First-principles data

Q: What does r²SCAN give for Al at the Mg position (Al$_{Mg}$) in Mg$_2$WPd$_9$ (space group P4/mmm) (1 out of 8)?
A: The average DOS within approximately ±0.4 eV of the Fermi level is 0.582 states/eV per atom.

Q: What does r2SCAN+rVV10 give for Bi$_2$Sb$_4$S$_4$Te$_5$ (space group Cm) (remark: doubtful: the gap is so narrow that the bands may be inverted)?
A: The directionally averaged hole effective mass (harmonic mean) is 0.159 m0.

Q: What does HSE give for the Sc$_4$Pd$_2$AgIn (10$\bar{1}$0) surface (space group R$\bar{3}$m) (film 5.5 angstroms in thickness)?
A: The average DOS within approximately ±0.2 eV of the Fermi level is 0.571 states/eV per atom.

Q: What does GGA-PBEsol give for the HfZrSbAs (11$\bar{2}$0) surface (space group P$\bar{6}$m2) (film 9.7 angstroms in thickness)?
A: The work function is 4.02 eV.

Task: estimate the HSE result for Mn at the Pt position (Mn$_{Pt}$) in CaF2-type platinum dialuminide (1 out of 8).
Answer: average DOS within approximately ±0.4 eV of the Fermi level 0.370 states/eV per atom, spin polarization ratio near the Fermi energy -9.62 %, net spin magnetic moment per cell 3.568 μB and largest on-site spin moment 3.949 μB

Q: What does PET-OMat-S (machine-learned potential) give for HfZr3W4Ag4 (space group I4mm)?
A: The v$_t$ (polycrystal) is 1.906 km/s and the Debye temperature (elastic) is 241.8 K.

Task: estimate the HSE result for Cu$_2$HgSnSe$_2$Te$_2$ (space group Fmm2).
Answer: average DOS within approximately ±0.4 eV of the Fermi level 0.046 states/eV per atom

Task: estimate the GGA-PBEsol result for the (11-20) surface of Ga3AlP2Sb2 (space group P3m1) (10.2 Å film).
Answer: E$_{vac}$ − E$_{VBM}$ 4.85 eV

Q: What does LAK give for the neutral Ta vacancy (V$_{Ta}$) in TaSiC$_2$ (space group R3m) (28-atom supercell) (remark: doubtful: the average over energy may be far from the value at the Fermi level itself, and can even change the other way)?
A: The average DOS within approximately ±0.4 eV of the Fermi level is 0.225 states/eV per atom.

Q: What does HSE give for Cr at the Mo position (Cr$_{Mo}$) in γ-sodium molybdate (1 out of 4)?
A: The calculated widest band gap in the vicinity of the Fermi level is 4.743 eV and the calculated E$_{gap}$ (HOMO-LUMO) is 4.743 eV.
As measured, undoped Na2MoO4 (Fd-3m) has an optical gap of 4.57 eV (absorption edge from [F(R)hv]^2 plot, UV-Vis diffuse reflectance).

Q: What does GGA-PBEsol give for Lu at the Ba position (Lu$_{Ba}$) (8-fold site) in Ba$_3$In$_2$O$_6$ (space group I4/mmm) (1 out of 9)?
A: The substitutional energy is -1.16 eV.

Q: What does r²SCAN give for a (100) slab of CsRbCaCl$_4$ (approximately 8 Å thick, with Cd on the outermost Ca sites)?
A: The electron affinity (EA) is 2.41 eV.

Task: estimate the GGA-PBEsol result for N at the O position (N$_{O}$) (next to 1 Ru) in Ba$_3$Ru$_2$BiO$_9$ (space group P$\bar{3}$m1) (1 out of 18).
Answer: substitutional energy 3.46 eV

Task: estimate the PET-OMat-S (machine-learned potential) result for the (110) surface of LaPtAs (space group I41md) (5.9 Å film).
Answer: surface energy σ 0.83 J/m2

Q: What does PET-OMat-S (machine-learned potential) give for ordered Mg$_{0.8}$Zn$_{0.2}$In (space group P$\bar{1}$)?
A: The G$_H$ is 6.63 GPa, the Young's modulus (Voigt–Reuss–Hill average) is 18.86 GPa, the Poisson's ratio from the Hill-averaged bulk and shear moduli is 0.421, the speed of sound (longitudinal, polycrystalline) is 3.039 km/s, the v$_t$ (polycrystal) is 1.119 km/s and the Debye temperature (elastic) is 132.8 K.

Task: estimate the MACE-MPA-0 (machine-learned potential) result for Hf$_2$Zr$_6$ON (space group Fm$\bar{3}$m).
Answer: v$_t$ (polycrystal) 2.505 km/s and Debye temperature (elastic) 313.1 K

Task: estimate the r2SCAN+rVV10 result for Ti3Nb2C4 (space group C2/m).
Answer: average DOS within approximately ±0.4 eV of the Fermi level 0.337 states/eV per atom

Q: What does GAM give for Si at the Sb position (Si$_{Sb}$) in SrMn$_2$Sb$_2$ (space group P$\bar{3}$m1) (1 out of 12) (remark: doubtful)?
A: The net spin magnetic moment per cell is 0.111 μB and the largest on-site spin moment is 4.183 μB.

Q: What does HSE give for the Y$_6$RhZn$_5$ (010) surface (space group Cmmm) (film 7.4 angstroms in thickness)?
A: The work function is 3.48 eV.

Task: estimate the PET-OMat-S (machine-learned potential) result for RePtFe2 (space group C2/m) (remark: not the ground state).
Answer: ΔH$_f$ 0.00 eV per atom

Q: What does WC give for Cd2Al8Sb2AsP5Se2 (space group Pm) (remark: doubtful: it includes the strain energy of another functional's geometry)?
A: The ΔH$_f$ is -0.45 eV per atom.

Task: estimate the GAM result for the neutral P vacancy (V$_{P}$) (site 3 of 4) in ordered Ta$_{0.5}$Nb$_{0.5}$P (space group C2) (36-atom supercell, elemental reference states) (remark: doubtful: it includes the strain energy of another functional's geometry).
Answer: energy of formation 3.98 eV

Q: What does DFT-LDA give for MgZn$_3$Cd$_2$S$_4$Se$_2$ (space group P1) (remark: doubtful: it includes the strain energy of another functional's geometry)?
A: The ΔH$_f$ is -0.84 eV per atom.

Task: estimate the DFT-LDA result for TaW3Mo4 (space group Pmmm).
Answer: average DOS within approximately ±0.4 eV of the Fermi level 0.484 states/eV per atom